Calculated properties

InO [I4/mmm]; GGA-PBEsol (remark: without LO-TO splitting); highest phonon wavenumber at q = 0 (without LO–TO splitting) 513 cm-1
AlScN<sub>2</sub> [P4/mmm], +1.6% equibiaxial strain in (001); DD-r2SCANH; calculated smallest valence-to-conduction band gap at the same k-point 1.902 eV
Heusler Fe<sub>2</sub>MnSi, +0.8% equibiaxial strain in (110); MVS; average DOS within approximately ±0.2 eV of the Fermi level 0.935 states/eV per atom; mean Fermi velocity ⟨v<sub>F</sub>⟩ 3.207 10⁵ m/s; electron spin polarization in an energy window around E<sub>F</sub> -43.88 %; maximum local spin moment 2.711 Bohr magnetons
Y2HfTiN2O4 [C2]; r2SCAN+D3(BJ); formation energy -3.07 eV/atom